Calculations on Fe2SbTe3 (space group P21) with r²SCAN yield a volume of 24 Å³ per atom.